Simulation summary

pristine tungsten (110) substrate, surface W atom (bonded to 10 W, and to O of the adsorbate; 0.2 Å above the adsorbate-free surface's top heavy atom; one of 3 alike) beside intact adsorbed Hf(OMe)4, surface coverage 0.88 nm⁻²; r2SCAN on r2SCAN+rVV10 geometries; Bader charge of W (ground state): 0.34 e; Bader charge of W (with the core hole, counting its charge): -0.24 e; range of the initial-state W 4f7/2 shifts over the like atoms (highest less lowest): 0.22 eV